Benchmark for cuprosklodowskite (CuU2Si2O10(OH)2·6H2O)

### Density
| source | value | notes |
|---|---|---|
| DFT-r2SCAN | 3.88 g/cm³ | calculated |
| r2SCAN+U | 3.88 g/cm³ | calculated |
| lab | 3.83 g/cm³ | cuprosklodowskite |